[PBEsol on r²SCAN geometries] initially bare Si(100), with buckled dimers (p(2×2)), after adding 13.5 F per nm², one impact of a neutral 50 eV Ar atom, incident along the normal, aimed at a point 0.1 Å from the highest Si atom, on a line that passes 1.30 Å from F 0.8 Å above the top and 1.50 Å from F 0.6 Å above the top, slab at 0 K (remark: not checked against measurements; the slab is thin for this impact; one trajectory, not a mean): post-impact energy of the relaxed slab and all species leaving it, kinetic energy excluded, with respect to the original slab and the isolated projectile = 6.59 eV
[r²SCAN+rVV10 on r²SCAN geometries] bare a-InGaZnO4 surface, one impact of a neutral 15 eV Ar atom, impinging along the normal, 0.1 Å off the middle of the widest gap between top atoms, lateral distances 1.13 Å to O sitting 1.8 Å below the top and 1.83 Å to Zn sitting 2.4 Å below the top, 0 K slab (remark: not checked against measurements; one trajectory, not a mean; a learned potential made the glass): post-impact energy of the relaxed slab and all species leaving it, kinetic energy excluded, with respect to the original slab and the isolated projectile = 1.74 eV
[PBEsol on r²SCAN geometries] clean monoclinic HfO2(-111) surface, one impact of a neutral 25 eV F atom, incidence along the surface normal, lateral distance 0.80 Å to the O atom 1.2 Å below the top and 1.59 Å to the Hf atom 1.2 Å below the top, slab temperature 0 K (remark: not checked against measurements; one trajectory, not a mean): long-term energy change, relaxed F-bearing slab and sputtered species at rest, relative to the intact slab plus the free F projectile = -1.65 eV